Calculated properties

CsKReS₄ (P2₁/m, No. 11) | r2SCAN+rVV10 | field gradient Vzz (Cs): 2.61 ×10²¹ V/m² | field gradient's asymmetry (Cs): 0.92 | quadrupole coupling size (Cs): 0.216 MHz | highest NQR line (Cs): 0.042 MHz | field gradient Vzz (K): -1.26 ×10²¹ V/m² | field gradient's asymmetry (K): 0.78
cesium trifluorostannate (Pnma, No. 62) | r²SCAN | distance to the next valence band: 0.00 eV
Ti₂CrAg (P4/mmm, No. 123) | r²SCAN | log moment slope with log volume: 2.84 | hydrostatic bulk modulus: 107 GPa
ZnNiTe₃O₈ (C2, No. 5) | r2SCAN+U | hole mass (along b): 3.8 m_e | hole mass (at 20° from the normal to the bc plane): 41 m_e
K₂MgZrSe₄ (P2/m, No. 10) | r2SCAN+rVV10 | energy above hull: 0.0 meV/atom | cohesive energy: 4.12 eV/atom | density: 4.09 g/cm³
Tl₃LaNp₂Se₆ (C2/m, No. 12) | r2SCAN+rVV10 | calculated band gap: 1.10 eV
PdPtZn (I4mm, No. 107) | r²SCAN | permittivity at 633 nm (ε1): -7.9 | permittivity at 633 nm (ε2): 16
Ac₃Al₅SnO₁₄ (P321, No. 150) | r²SCAN | electrons per atom (filled shells, Sn 5s): 0.6 | band centre from the valence band top (filled shells, Sn 5s): -5.91 eV | electrons per atom (filled shells, Sn 5p): 0.9 | band centre from the valence band top (filled shells, Sn 5p): -3.29 eV | electrons per atom (filled shells, O 2p): 5.1 | band centre from the valence band top (filled shells, O 2p): -1.85 eV